{"formula": "Y2CuS2Te2O14", "sg": "P-1", "case": "Se atom occupying a S lattice site (Se_S), 1-in-6 replacement", "xc": "HISS", "remark": "doubtful", "theoretical widest gap near the Fermi level [eV]": 5.186}
{"formula": "Y6RuRh5", "sg": "Cmmm", "case": "neutral Y on the Rh site (Y_Rh) (site 1 of 3), calculated in a cell of 36 atoms", "xc": "HSE06", "density of states within about 0.4 eV of the Fermi level [states/eV per atom]": 0.328}
{"formula": "fergusonite GdNbO4", "case": "Ir atom occupying a Nb lattice site (Ir_Nb), 1-in-4 replacement", "xc": "r²SCAN", "net spin moment of the cell [μB]": 30, "largest spin moment on one atom [μB]": 6.939}
{"formula": "IrCu2", "sg": "P-3m1", "case": "Ag substituting for Cu, 1 in 18", "xc": "r²SCAN", "lattice constant a [Å]": 2.651, "lattice constant c [Å]": 6.356, "mean distance from the doped site to its 12 nearest neighbours [Å]": 2.668, "change in volume per atom [%]": 1.470}
{"formula": "MnRh3Ga2", "sg": "P-3m1", "xc": "GGA-PBEsol", "density of states within about 0.4 eV of the Fermi level [states/eV per atom]": 0.385, "spin polarisation near the Fermi level [%]": 39.36, "largest spin moment on one atom [μB]": 3.630}
{"formula": "Si (001)", "sg": "P21/m", "case": "slab thickness 15.7 Å, H-passivated", "xc": "r²SCAN", "ionization energy [eV]": 4.4}
{"formula": "Zn6S4SeTe", "sg": "Cm", "case": "neutral Se interstitial, 36-atom cell", "xc": "r²SCAN", "largest shift of a host atom [Å]": 1.167}
{"formula": "Hg3S2Se", "sg": "Cc", "xc": "optB88-vdW", "theoretical gap between filled and empty levels [eV]": 0.000}
{"formula": "LaIn", "case": "(110) film, thickness: approx. 14 Å", "xc": "HSE06", "work function [eV]": 3.2}
{"formula": "scheelite-type CaMoO4 (101)", "case": "4.7 Å thick film", "xc": "vdW-DF2", "remark": "doubtful: it includes the strain energy of another functional's geometry", "surface energy [J/m2]": 0.5}
{"formula": "Rb2AcLaS4", "sg": "P2/m", "case": "Cl atom occupying a S lattice site (Cl_S) (next to 2 Ac, 1 La and 3 Rb), 1-in-16 replacement", "xc": "HSE06", "remark": "doubtful: it includes the strain energy of another functional's geometry", "substitution energy [eV]": 0.7}
{"formula": "Ir3CoSi2 (110)", "sg": "Pmc21", "case": "10.4 Å thick film", "xc": "HSEsol", "remark": "doubtful: it includes the strain energy of another functional's geometry", "surface energy [J/m2]": 2.7}
{"formula": "Mg3RhAl3Si2", "sg": "P31m", "xc": "GGA-PBEsol", "density of states within about 0.4 eV of the Fermi level [states/eV per atom]": 0.326}
{"formula": "TiRh2Sn", "sg": "I4/mmm", "xc": "GGA-PBEsol", "density of states within about 0.2 eV of the Fermi level [states/eV per atom]": 0.582, "mean Fermi velocity [10⁵ m/s]": 2.476, "shear modulus (Hill average) [GPa]": 79.83, "Young's modulus (Hill average) [GPa]": 212.2, "elastic constant C11 [GPa]": 269.9, "elastic constant C12 [GPa]": 173.5}
{"formula": "MgCd2O3 (010)", "sg": "Cc", "case": "10.4 Å thick film", "xc": "r²SCAN", "surface energy [J/m2]": 1.2}
{"formula": "Ge2OF4", "sg": "Cc", "case": "neutral H at an interstitial site (H_i), calculated in a cell of 28 atoms", "xc": "rVV10", "remark": "doubtful: the result may have an error that comes from the set-up or the analysis", "largest spin moment on one atom [μB]": 0.164}
{"formula": "Y3Ge2Si2", "sg": "C2/m", "xc": "r²SCAN", "shortest distance between two atoms [Å]": 2.395}
{"formula": "BaMgO2 (010)", "sg": "Pnma", "case": "5.2 Å thick film", "xc": "GGA-PBEsol", "surface energy [J/m2]": 1.2}
{"formula": "SrCa5S6 (010)", "sg": "C2/m", "case": "6.0 Å thick film", "xc": "r²SCAN", "ionization energy [eV]": 4.2}
{"formula": "BaMg2Ti2O7", "sg": "Cmm2", "xc": "GGA-PBEsol", "remark": "doubtful", "mean electron mass [m_e]": 1.15}
{"formula": "monoclinic FeAsO4", "sg": "P21/c", "case": "Co atom occupying a Fe lattice site (Co_Fe), 1-in-8 replacement", "xc": "HSEsol", "remark": "not the ground state", "theoretical widest gap near the Fermi level [eV]": 2.967, "theoretical gap between filled and empty levels [eV]": 2.967, "net spin moment of the cell [μB]": 39, "largest spin moment on one atom [μB]": 4.084}
{"formula": "galena (PbS)", "sg": "Fm-3m", "case": "W substituting for Pb, 1 in 16", "xc": "LDA", "remark": "doubtful", "substitution energy [eV]": 3.3}
{"formula": "Hf3Ge2", "sg": "P4/mbm", "case": "Au atom occupying a Hf lattice site (Au_Hf) (6-fold site), 1-in-18 replacement", "xc": "r2SCAN+D3(BJ)-ATM", "substitution energy [eV]": 2.7}
{"formula": "FeCo5Al4 (110)", "sg": "P4/mmm", "case": "4.0 Å thick film", "xc": "HSE06", "remark": "doubtful: it includes the strain energy of another functional's geometry", "surface energy [J/m2]": 2.0}
{"formula": "CrCu8 (100)", "sg": "I4/mmm", "case": "7.6 Å thick film", "xc": "HSE06", "net moment [μB/atom]": 0.5}
{"formula": "BNbO4 (110)", "sg": "F-43m", "case": "5.4 Å thick film", "xc": "HISS+SOC", "electron affinity [eV]": 4.6}
{"formula": "Ru2Al3", "sg": "I4/mmm", "xc": "r2SCAN+rVV10", "density of states within about 0.4 eV of the Fermi level [states/eV per atom]": 0.288}
{"formula": "Sc2MoGa5", "sg": "I4mm", "xc": "PET-OMAD-S (machine-learned potential)", "lowest optical phonon at the zone centre (negative if imaginary) [cm⁻¹]": 65.77}
{"formula": "Al3GaTi2O10", "sg": "Cm", "xc": "GGA-PBEsol", "hole mass (harmonic mean over directions) [m_e]": 1.099, "energy of mixing from Al2TiO5 and Ga2TiO5 in the Cmcm structure [meV/atom]": 4.191}
{"formula": "In4Ga3Sb7", "sg": "Cm", "case": "neutral Sb-on-Ga antisite (site 1 of 3), 42-atom cell, from the pure elements", "xc": "r2SCAN+rVV10", "remark": "doubtful: it includes the strain energy of another functional's geometry", "defect formation energy [eV]": 1.4}
{"formula": "Y3C", "sg": "Immm", "xc": "GGA-PBEsol", "density of states within about 0.4 eV of the Fermi level [states/eV per atom]": 1.151}
{"formula": "Ag2V3S6Te", "sg": "P-62m", "case": "Zn substituting for Ag, 1 in 6", "xc": "OFR2", "remark": "doubtful: it includes the strain energy of another functional's geometry", "substitution energy [eV]": -0.2}